DFT results

## bare α-Al2O3(0001), surface Al atom (bonded to 5 O; 1.5 Å below the adsorbate-free surface's top heavy atom) beside reacted SiMe3(OMe) (split into C3H9OSi (on Al and O) and CH3 (on Al)), coverage 0.73 per nm²
PBEsol ΔSCF on r2SCAN+rVV10 geometries results
remark: its lab check passed, but had no case like this; its calibration, in a metal, may not carry over; other products may be lower
Al 2p3/2 BE (vs. E_vac of the adsorbate-free surface, one-point calibration to experiment): 78.71 eV

## clean Ir(111), Al atom (in CH3Al; bonded to C, and to 3 Ir of the surface) of reacted AlHMe2 (split into CH3Al (on Ir), H (on Ir) and CH3 (on Ir)), coverage 0.98 per nm²
RPBE ΔSCF on r2SCAN+rVV10 geometries results
remark: its lab check passed, but had no case like this; its calibration, in a metal, may not carry over; other products may be lower
Al 2p3/2 binding energy (referenced to the Fermi level, calibrated to one measured line): 72.41 eV

## bare (110) face of RuAl, Al atom (in C2H6Al; bonded to 2 C, and to 2 Ru of the surface) of reacted AlHMe2 (split into C2H6Al (on Ru) and H (on Ru)), coverage 1.00 per nm²
RPBE ΔSCF on r2SCAN+rVV10 geometries results
remark: its lab check passed, but had no case like this; its calibration, in a metal, may not carry over; other products may be lower
Al 2p3/2 binding energy (referenced to the Fermi level, calibrated to one measured line): 72.68 eV

## clean Al(111), surface Al atom (bonded to 7 Al, and to Si of the adsorbate; 0.3 Å above the adsorbate-free surface's top heavy atom) beside the adsorbed product of the step SiMe3(NMe2) → SiMe3* + NMe2*, coverage 0.91 per nm²
r2SCAN ΔSCF on r2SCAN+rVV10 geometries results
remark: its lab check passed, but had no case like this; the product may have lower forms
Al 2p3/2 binding energy (referenced to the Fermi level, calibrated to one measured line): 72.43 eV
binding energy offset of the aluminum 2p3/2 photoemission peak from the substrate's own peak: -0.22 eV
Al 2p3/2 XPS shift due to initial-state effects, measured from the substrate's own peak: -0.21 eV
final-state (screening) contribution to the Al 2p3/2 binding energy shift from the substrate line: -0.01 eV